Calculated properties

formula  space group  system  functional  E$_a$(CH$_4$(g) dissociative adsorption, MLIP//MLIP) [eV]  activation energy for CH$_4$* dissociation (ML potential energies and geometries) [eV]
ThMn$_2$Ge$_2$  #139  (001)-oriented surface  PET-MAD (on structures that it relaxed, not DFT)  0.48  0.96